Computed values

Calculations on O⁺ fragment ion production via e⁻ + VOF3 → VF3 + O⁺ + 2e⁻ in the gas phase with r²SCAN-D4//ωB97X-D3(BJ) (remark: not checked against measurements) yield a thermodynamic threshold energy at 0 K of 19.98 eV. Calculations on C_i in alpha-quartz silicon dioxide [P3_221, #154] (charge 0) with DFT (r2SCAN) (remark: such values missed their lab check) yield an initial-state shift in O 1s core-electron binding energy (ΔCEBE) from its perfect-crystal value, for a single atom 0.6 Å from the defect center of 0.26 eV, a mean initial-state O 1s binding energy shift of 2 atoms at 2.8 Å from the defect centre, relative to the pristine crystal of 0.00 eV, an initial-state shift in O 1s core-electron binding energy (ΔCEBE) from its perfect-crystal value, for a single atom 2.9 Å from the defect center of 0.14 eV, an initial-state shift in O 1s core-electron binding energy (ΔCEBE) from its perfect-crystal value, for a single atom 3.0 Å from the defect center of -0.09 eV, an O 1s binding energy shift from the defect-free crystal in the initial-state approximation, for one atom 3.1 Å from the defect centre (lower value of 2 site types at this distance) of -0.15 eV and an initial-state ΔE_B(O 1s) w.r.t. perfect crystal (one atom at r = 3.1 Å from defect center, higher-valued of 2 site types at this r) of -0.03 eV. With DFT (LDA), we obtain for rocksalt-phase Al0.75Sc0.25N, O on 12.5% of anion sites, compensating cation vacancies on 4.17% of cation sites (stress-free, one quasi-random Al34Sc12N42O6 cell) (remark: not checked against measurements) an a-axis lattice parameter of 4.132 Å. Calculations on the reaction SiH2Cl2(g) → SiHCl2* + H* (dissociative adsorption) at two bonded surface atoms (bare Si and bare Si) on Si(110) surface with all other surface sites capped by H (1.25 nm² cell) with HSE06-D3(BJ)//r²SCAN+rVV10 with a ωB97M-V cluster correction (remark: r2SCAN+rVV10 missed its lab check on barriers) yield an activation energy from the adsorbed state of 0.40 eV, a TS energy vs. separated reactants of -0.07 eV, a reverse barrier of 2.42 eV and an overall activation energy, largest rise from any state to a later one of 0.40 eV. Calculations on an O atom (bonded to 2 In and 1 Ga; to 2 In and 2 Ga without the defect; 3.84 Å from the defect) at interstitial H (charge -1; as a hydroxyl; nearest metals Ga at 2.4 Å, Ga at 2.4 Å, Zn at 2.5 Å, In at 3.1 Å and In at 3.2 Å) in amorphous InGaZnO4 (cooled at 3 K/ps) with HSE06 on r²SCAN geometries (remark: such values missed their lab check; a learned potential made the glass; metals trap two of the electrons, and in HSE06 such forms are almost never as stable as charge +1; includes a lasting rearrangement of the glass) yield a ¹⁷O quadrupolar coupling constant C_Q of -4.62 MHz. With r²SCAN+rVV10, we obtain for a gain peak (mostly the Si-H stretch of SiH bonded to two C and Si) in the infrared difference spectrum (after less before, reacting groups only, field normal to the surface, 20 cm-1 line width) of the step CH3(g) + H* → CH4(g) (at a surface Si atom) on H-covered 3C-SiC(001)-2×1 (1.5 nm² cell) (remark: the product may have lower forms) a ν̃_harm of 2169 cm⁻¹. With HISS, we obtain for O_i in corundum (aluminium oxide) (net spin 2 μB at charge +2 and 1 μB at charge +1) (remark: the same atoms are lower as another defect; the spin is unsure; this method missed its lab check) a (2+/+) defect level above the top of the valence band of 0.53 eV and a (2+/+) defect level below the bottom of the conduction band of 8.92 eV. With DFT (r2SCAN), we obtain for nitrogen substituting for oxygen in amorphous indium gallium zinc oxide (In:Ga:Zn = 3:2:1) (at an O site originally bonded to Ga at 1.82 Å, Zn at 1.88 Å, In at 2.14 Å) (remark: a learned potential made the glass; not checked against measurements, and a related check on crystals missed; a single hole may be bound too weakly; one site in one model) an effective U of the defect of -0.01 eV. Calculations on N_i in monoclinic hafnium dioxide [P2_1/c, #14] (net spin 1 μB at charge +2 and 0 μB at charge +1) with DD-r²SCAN + one-dimensional multiphonon theory with HSE06 coupling (remark: the host also self-traps holes; from an extrapolated curve; such values missed their lab check badly, and real capture can be far faster) yield a direct multiphonon-emission cross section for valence-band hole capture at 300 K, q = +1 of 1.8e-17 cm². With rev-vdW-DF2//r²SCAN+rVV10, we obtain for the reaction SiH3CH3(g) → SiH2CH3* + H* (dissociative adsorption; SiH2CH3 goes to the Ge atom and H to the Si atom) at neighbouring atoms of two dimers in one row (bare Si and bare Ge) on 2×1-reconstructed clean Si(001) (2.36 nm² cell) (remark: not checked against measurements; a state with two lone dangling bonds may have a lower, spin-polarized form) a reaction energy ΔE, separated reactants → product of -1.47 eV. Calculations on the gas-phase dissociative ionization e⁻ + chd → C6H7 (SMILES [CH]1C=CC=CC1) + H⁺ + 2 e⁻ (parent molecule: 1,3-cyclohexadiene) with r²SCAN-D4//ωB97X-D3(BJ) yield a thermodynamic threshold energy at 0 K of 16.47 eV. Calculations on an interstitial O2 molecule in amorphous In-Ga-Zn oxide (In:Ga:Zn = 1:1:4) (charge -1, as a superoxide ion, with O bonded to Zn at 2.09 Å, and O bonded to Zn at 2.21 Å, In at 2.33 Å) with DFT (r2SCAN) (remark: a learned potential made the glass) yield a d_O–O of 1.326 Å, a largest harmonic vibrational wavenumber with only the defect atoms free to move of 1165 cm⁻¹ and a mean Bader atomic charge Q_B of the specified O atoms of -0.40 e. With RPBE, we obtain for Cu at the Mo(110)/TiN(111) coincidence interface with Ti-terminated TiN (one solute atom per 0.98 nm², matched at 14:13 surface cells, rotated by 0.8°, TiN strained by 0.2% and -2.7%) (remark: the same calculation in r2SCAN missed its lab check; an idealized interface, with no sites tried inside the TiN) a ΔW_sep per solute atom (Rice-Wang), solute on the TiN fracture surface, negative for embrittlement of -0.67 eV. Calculations on gaseous SbH2(OiPr)⁺ (doublet, cation of: dihydrido(isopropoxo)antimony) with ωB97X-D3(BJ) (remark: the ion is at best metastable) yield a Hirshfeld charge q(Sb) of 0.75 e, a partial charge (Hirshfeld) per terminal H on the central Sb of 0.05 e, an OiPr Hirshfeld charge of 0.16 e, a Hirshfeld spin population ρ_spin(Sb) of 0.55, a Hirshfeld ρ_s per terminal H at the central Sb of 0.07 and a Hirshfeld spin population summed over the atoms of the isopropoxido ligand of 0.30. With PBE0-D3(BJ) on r²SCAN+rVV10 geometries, we obtain for the reaction B-O + HF → B-F + H-O of one molecule with one B-O bond in Si30B8O72 glass (a borosilicate with cation ratio B:Si = 4:15) (at one 1.38 Å bond picked for a low product, with the attacked B bonded to 3 O, and the leaving O to 2 B at an angle of 130° to the bond) (remark: not checked against measurements; the glass is a bond-switching model) an insertion energy of the intact molecule from the gas phase to a site beside the bond in the empty glass of -0.31 eV. With hybrid DFT (HSE06), we obtain for wurtzite Al0.67Sc0.33N with 2.08% Ca and 2.08% Hf on the cation sublattice (stress-free, one quasi-random Al30Sc16HfCaN48 cell) (remark: the same calculation in r2SCAN+rVV10 missed its lab check) a k_t^2 of 22.4 %. Calculations on gaseous SiEt(NMe2) (name: (dimethylamido)(ethyl)silicon) with B2GP-PLYP-D3(BJ)//ωB97X-D3(BJ) (remark: not checked against measurements; more diffuse functions might bind the anion more; the ion is at best metastable) yield an adiabatic electron affinity (EA_a) of -0.13 eV and an E(neutral) − E(anion) at the anion's equilibrium geometry of 0.21 eV. With DFT (r2SCAN), we obtain for Si on C's site next to interstitial H in C [Fd-3m] (charge +1, C1 symmetry, local vibrational mode: the highest of 2, an asymmetric C-H-C stretch) (remark: rough, as the stretch pulls hard on its neighbours) a ν_harm of 3142 cm⁻¹, a harmonic vibrational frequency (96-site supercell, single k-point) of 3127 cm⁻¹ and a harmonic LVM frequency ω after D-for-H substitution at the defect of 2253 cm⁻¹. With optB88-vdW//rev-vdW-DF2, we obtain for CH3NHC(a) → CH2NHC(a) + H(a) on the Ni(111) facet (remark: not checked against measurements) a ΔE_rxn (species adsorbed separately) of 0.71 eV. With r²SCAN+rVV10, we obtain for (cyclopentadienyl)tris(dimethylamido)hafnium adsorbed on a full inhibitor layer of pivalic acid (bound by tBuCOOH + NH2* → C5H9O2* + NH3; 3.4 per nm²), less one molecule per cell, on NH2/NH-terminated amorphous Si3N4 (4.3 NH2/nm², 4.3 NH/nm²) (1.16 nm² cell) (remark: not checked against measurements; one patch of a glass that a learned potential made; the slab has a lower form) a molecular adsorption energy (negative if bound) of -0.82 eV. Calculations on ion-pair production in the gas phase (e + SeCl(NCO) → SeCl⁺ + NCO⁻ + e) with ωB97M-V//ωB97X-D3(BJ) (remark: not checked against measurements) yield a thermodynamic threshold energy at 0 K of 8.28 eV. Calculations on sulfur at the coincidence-lattice interface of rhodium (111) with the oxygen-terminated (0001) face of α-quartz SiO2 (one solute atom per 0.81 nm², matched at 13:4 surface cells, rotated by 13.9°, SiO2 strained by -1.5% and -1.5%) with DFT (r2SCAN) (remark: not checked against measurements; an idealized interface, with no sites tried inside the SiO2) yield a segregation energy at the most stable site, relative to a substitutional site in bulk Rh (negative = favorable segregation) of -1.95 eV. Calculations on the isolated neutral Mn–Lu diatomic system (lowest electronic state found, spin-unrestricted) with scalar-relativistic r²SCAN yield an excess of α over β electrons at an interatomic distance of 0.3 Å of 2, an excess of α over β electrons at an interatomic distance of 0.35 Å of 2, an excess of α over β electrons at an interatomic distance of 0.4 Å of 0.00, an excess of α over β electrons at an interatomic distance of 0.45 Å of 0.00, an excess of α over β electrons at an interatomic distance of 0.5 Å of 0.00 and an excess of α over β electrons at an interatomic distance of 0.6 Å of 0.00. With DD-PBE0, we obtain for oxygen vacancy in 1:3:6 amorphous In-Ga-Zn oxide (In:Ga:Zn cation ratio) (mean over sites) (remark: a learned potential made the glass; not checked against measurements; some of its traps are shallow in r2SCAN, and may ionise in a larger cell) a (2+/0) defect level below the bottom of the conduction band of 0.54 eV, a +2/0 defect level depth below the conduction band edge (positive = below E_C), after any hop to a lower-energy site in each charge state of 0.45 eV and a +2/0 transition level below the conduction band, with both charges kept at one site of 0.68 eV. Calculations on gaseous SeI (name: selenium monoiodide) with CCSD(T)//ωB97X-D3(BJ) (remark: not checked against measurements; probably a little low, as the bonds to iodine come out too short) yield a vertical EA of 2.35 eV and an E(neutral) − E(anion) at the anion's equilibrium geometry of 2.47 eV. With DFT (r2SCAN), we obtain for the Σ3 (111)[1-10] symmetric tilt grain boundary in rock-salt TiC a closest C-C approach of 2.54 Å, a closest C-Ti approach of 2.15 Å and a closest Ti-Ti approach of 3.05 Å. With DFT-PBEsol, we obtain for the Al impurity on the (0001) surface of hexagonal ruthenium metal [P6_3/mmc, #194] (unreconstructed, with the B step (close-packed, with a triangular microfacet), on the vicinal (01-19) surface with terraces 10.5 Å wide on average, between A and B steps in turn, one Al per 8.1 Å of step) (remark: not checked against measurements) an energetic preference for the best step site over the best terrace site (positive for accumulation at steps) of 0.11 eV, a ΔE_step per unit step length (Al, terrace → step) of -14 meV/Å, a dilute-limit Boltzmann estimate of log10(best step site occupancy/best terrace site occupancy) at 25 °C of 1.9, a dilute-limit Boltzmann estimate of log10(best step site occupancy/best terrace site occupancy) at 200 °C of 1.2 and a dilute-limit Boltzmann estimate of log10(best step site occupancy/best terrace site occupancy) at 400 °C of 0.8. With r²SCAN+rVV10, we obtain for one Xe atom in amorphous hydrogenated silicon carbonitride (a-SiCN:H) containing 39 at.% hydrogen (Si36N22C28H54 model) (at one cell's bottleneck, centred 1.57 Å from the nearest atom of the undisturbed glass, closest contact Xe to H 2.81 Å) (remark: the glass is a bond-switching model) a jump length across the barrier of 8.1 Å, a greatest start-to-end displacement of an atom of the glass matrix in the activated hop of 0.2 Å, an energy barrier for that single jump from its higher-energy side at coarser settings of 0.85 eV and an E_m of that single hop from its lower-energy site (coarser settings) of 0.85 eV. Calculations on the gas-phase ion-pair formation e⁻ + GeCl3(NH2) → GeCl2(NH2)⁺ + Cl⁻ + e⁻ with CCSD(T)//ωB97X-D3(BJ) (remark: not checked against measurements) yield a thermodynamic threshold energy at 0 K of 8.01 eV. With r²SCAN ΔSCF, we obtain for an In atom (with a share of the trapped electrons; neighbours O at 2.09, 2.18, 2.24 and 2.36 Å; nearest metal In at 2.98 Å; 1.72 Å from the defect) at an O vacancy (charge 0; the missing O was bonded to 3 In; nearest metals In at 1.7 Å, In at 1.9 Å, In at 2.6 Å, Ga at 3.4 Å and Ga at 3.5 Å) in amorphous In-Ga mixed oxide with a molar In-to-Ga ratio of 1:1 (remark: not checked against measurements; a learned potential made the glass) a XPS chemical shift ΔE_b of the In 3d level relative to its mean in the defect-free film of -0.19 eV. With HISS + transition-state theory with a kT/h prefactor, we obtain for missing O atom near the interface of a Si4O5N2 film on Si(001) (0.3 Å into the amorphous Si4O5N2 from interface 1, total charge 0, reaction: Si-Si + HF → Si-F + H-Si) (remark: one path at one site in one model; not checked against measurements) a log10 k_r (s⁻¹, ZPE-corrected, T = 125 °C) of -25.0 and a log10 k_r (s⁻¹, ZPE-corrected, T = 400 °C) of -9.3. With hybrid DFT (HSE06), we obtain for an N vacancy near the pseudomorphic Al0.25Ga0.75N/GaN(0001) interface (6.2 Å into the GaN from interface 2, the N face, (000-1), of GaN against Al0.25Ga0.75N, at a site bonded to 4 Ga, Fermi level at the VBM of GaN, against N2 molecules) (remark: one site in one model; not checked against measurements) an E_form(q = +3) of 0.14 eV, an E_form(q = +2) of 0.66 eV, an E_form(q = +1) of 1.08 eV, an E_form(q = 0) of 4.19 eV and an E_form(q = -1) of 7.37 eV.